DFT results

| crystal | symmetry | method | net magnetization [μB/atom] |
|---|---|---|---|
| Ba2LaAuO6 | C2/m | r2SCAN | 0.00 |
| Th2GeH3 | P-3m1 | r2SCAN | 0.00 |
| TiVMn | Imma | r2SCAN | 0.09 |
| HfTaO$_4$ | C2/m | r²SCANh | 0.00 |